r²SCAN predicts that antisite As on the Ga sublattice in zinc-blende GaAs (charge +2, atom: Ga with 4 As at 2.43 to 2.51 Å, 4.1 Å from the defect) has a net Bader charge on Ga in the ground state of 0.66 e and a Ga Bader charge variation ΔQ with respect to the perfect lattice of -0.01 e.

r²SCAN gives Ga at an Ta site in a-Ta4N5 (averaged over the different sites) (remark: a learned potential made the glass) a Bader charge of Ga of 1.17 e, a Bader volume of Ga of 11.2 Å³, a magnetic moment of the gallium atom, m(Ga) of 0.0 μB and a distance between Ga and the closest atom of 1.92 Å.

r²SCAN predicts that the Ga self-interstitial in monoclinic Ga2O3 (charge +1, atom: Ga with 4 O at 1.95 to 2.04 Å and 1 Ga at 2.26 Å, part of the defect) has a net Bader charge on Ga in the ground state of 1.41 e.

r²SCAN gives gallium interstitial in hydrogenated SiCN glass, 21 at.% hydrogen (charge state q = +3, lowest-energy site per supercell, averaged over supercells) (remark: the glass is a bond-switching model; the guest binds to a flaw of the glass in some cells) a Bader charge of Ga of 1.44 e and a net spin magnetization of 0 μB.